At the PBEsol+D3(BJ) level, monoclinic Bi2Sb2Se3Te3 (Cm, no. 8) (remark: doubtful: it includes the strain energy of another functional's geometry) shows a ΔHf of -0.17 eV atom⁻¹.

When WSi2 (I4/mmm) is measured, the bulk modulus is 222 GPa. According to PBEsol, hexagonal tungsten disilicide has a bulk modulus K of 235 GPa.

At the r2SCAN level, cubic copper manganese fluoride (Cu4MnF7) (F-43m, no. 216) shows a largest local magnetic moment (spin contribution) of 4.430 μB.

According to PET-MAD-S 1.6+D3(BJ) (machine-learned potential), trigonal ordered AgCl0.25I0.75 (P3m1, no. 156) has a bulk modulus K of 20 GPa.

Measurements on SnO2 (P42/mnm) find a band gap of 3.6 eV (n-type). According to r2SCAN, rutile stannic oxide has a calculated smallest direct gap of 1.768 eV.

At the LDA level, hexagonal Cd-In compound CdIn (P-6m2, no. 187) shows a density of states within about 0.2 eV of the Fermi energy of 0.404 states/eV per atom and an average vF of 13.65 10⁵ m/s.

At the PW91 level, orthorhombic SiMoN2F4 (Amm2, no. 38) (remark: doubtful) shows a conduction-band effective mass of 2.13 mₑ.

According to PBE+D3(BJ), monoclinic ordered Sb2Se1.5Te1.5 (C2/m, no. 12) (at 3 GPa) has an average volume per atom of 27.5 Å³/atom.

According to r2SCAN, orthorhombic Fe-Co-Ni compound Fe2CoNi5 (Pmmm, no. 47) (remark: doubtful: it includes the strain energy of another functional's geometry) has a ΔHf of -0.12 eV atom⁻¹.

At the PBEsol level, rhombohedral Mg4Cd4S5Se3 (R3m, no. 160) (on the lattice of Mg4Zn4S5Se3) shows a conduction-band effective mass of 0.20 mₑ.

According to PBEsol, SrPbSn2O6 (Pmm2) (on the lattice of BaPbSn2O6) has a calculated electronic band gap of 0.96 eV.

According to PBE, monoclinic Sr-Hf-Al compound Sr3Hf3Al16 (C2/m, no. 12) (-1% biaxial strain in the (001) plane) has an average volume per atom of 20.5 Å³/atom.

According to PBE, monoclinic ordered Sc0.8Ga0.2N (C2/m, no. 12) has a conduction-band effective mass of 0.30 mₑ.

According to LDA, LiPtAuGa (F-43m) has an average volume per atom of 14.6 Å³/atom.

According to LDA, a 2D sheet of MoReSe3S (-1.2% uniaxial strain along a shortest lattice vector) has a work function φ of 4.50 eV.

At the PET-OMat-S (machine-learned potential) level, orthorhombic ordered Hf0.25Ti0.75N (Cmmm, no. 65) (+1% biaxial strain in the (100) plane) shows an average volume per atom of 10.3 Å³/atom.